DFT results

Q: What does DFT (PBE) give for cubic AlV6Sb in Pm-3, #200 (cell parameters taken from Nb6AlSb)?
A: The mean distance from the V site to its 14 nearest neighbours is 3.053 Å.